a-Ta$_{2}$O$_{5}$ with a surface OH coverage of 4.7 per nm², full inhibitor layer of ethanol (bound by EtOH + OH* → C2H5O* + H2O), 1.27 nm² surface unit cell, packing density 4.7 molecules/nm² by r²SCAN+rVV10 (remark: one patch of a glass that a learned potential made; the slab has a lower form) => mean d(O-Ta) of the bonds to the surface 2.02 Å, mean Bader charge summed over the atoms of a molecule's largest adsorbed fragment -0.59 e, change in cell dipole moment relative to the uninhibited surface, positive with the positive end outward 0.45 e Å